1. amorphous InGaZnO4 (cooled at 270 K/ps): DFT (r2SCAN) (remark: a learned potential made the glass) mean Bader charge of In 1.94 e, mean Bader charge of Ga 1.94 e, mean Bader charge of Zn 1.31 e, mean Bader charge of O -1.30 e